Calculated properties

When a Cu substitutional on Mn in MnSe in I-4m2 (1 in 16) is calculated with DFT-r2SCAN, the length of lattice vector a is 4.154 Å, the cell length c is 5.696 Å, the avg. dopant–NN distance (4 neighbors) is 2.423 Å and the lattice volume change on a per-atom basis is -1.420 %. We ran DFT-r2SCAN on CdHg2SeTe2 in Cmc2_1 and found that its length of lattice vector a is 13.63 Å, its b-axis length is 7.857 Å, its cell length c is 7.454 Å, its D_calc is 7.056 g/cm^3, its average nearest-neighbor distance is 2.730 Å and its minimum interatomic distance is 2.660 Å. We ran DFT-r2SCAN on Sc2Se3 in C2/c and found that its length of lattice vector a is 6.746 Å, its b-axis length is 11.49 Å and its cell length c is 6.637 Å. We ran DFT-r2SCAN on Pt substituting for Pd (4-fold site) in Ba2YPd3Sb4 in C222 (1 in 9) and found that its length of lattice vector a is 6.711 Å, its b-axis length is 6.718 Å, its cell length c is 11.79 Å, its avg. dopant–NN distance (4 neighbors) is 2.948 Å and its lattice volume change on a per-atom basis is -0.377 %. We ran r2SCAN+D3(BJ) on NbW2MoS8 in Pm and found that its length of lattice vector a is 7.108 Å, its b-axis length is 3.217 Å, its cell length c is 9.587 Å, its D_calc is 6.211 g/cm^3, its average nearest-neighbor distance is 2.407 Å and its lattice angle β of the conventional cell is 97.42 °. When an O substitutional on N (next to 3 In, 1 Sc and 2 Y) in YSc2In3N6 in Cm (16.7% O) is calculated with DFT-r2SCAN, the length of lattice vector a is 17.13 Å, the b-axis length is 3.311 Å, the cell length c is 5.785 Å, the avg. dopant–NN distance (6 neighbors) is 2.423 Å and the lattice volume change on a per-atom basis is 2.044 %. We ran DFT-r2SCAN on Ag4Cu8O15F in P1 and found that its length of lattice vector a is 6.320 Å, its b-axis length is 6.347 Å and its cell length c is 7.856 Å. When a F substitutional on O in La6Sn2NO in Fm-3m (1 in 4) is calculated with DFT-r2SCAN, the length of lattice vector a is 10.18 Å, the avg. dopant–NN distance (6 neighbors) is 2.642 Å and the lattice volume change on a per-atom basis is 0.406 %.